First-principles data

| crystal | symmetry | method | calculated VBM–CBM gap [eV] |
|---|---|---|---|
| Sc₂InN₃ | I4/mmm | GW (G₀W₀@PBE) | 1.57 |
| SnSiGe₂O₈ | C2/c | DFT-LDA | 1.85 |